| crystal | symmetry | system | method | largest shift of a host atom [Å] |
|---|---|---|---|---|
| Ba3ZrSnO7 | I4mm | neutral vacant O site (next to 1 Sn), 24-atom host supercell | PBE | 0.123 |